compound; symmetry; case; theory; result
Be2Ge2P3Sb; C2; -; HSE06 hybrid DFT; calculated E_g 1.06 eV
In2Al2SeS3; C2/m; C2/m ordering, 40% unlike pairs; DFT (PBEsol); formation energy per atom -0.73 eV/atom